Simulation summary

transition-state theory on PBEsol with r2SCAN+rVV10's prefactor run on a single W adatom on Mo(110) with Ru in a quarter of its top layer (remark: not checked against measurements; the added element's arrangement is assumed; the prefactor is assumed, and may be tenfold off) finished: atomic exchange rate per path, adatom with surface atom, at 25 °C = 4.1e-17 s⁻¹, atomic exchange rate per path, adatom with surface atom, at 100 °C = 2.4e-11 s⁻¹, atomic exchange rate per path, adatom with surface atom, at 250 °C = 9.3e-05 s⁻¹, atomic exchange rate per path, adatom with surface atom, at 400 °C = 0.41 s⁻¹